First-principles data

[rev-vdW-DF2] atomic Co adsorbed on Si-terminated CoSi2(111) precovered with 2.7 Co per nm², 1.12 nm² cell: shortest Co–Si bond length between adsorbate and surface = 2.21 Å, shortest Co-Co bond length at the adsorbate/surface interface = 2.53 Å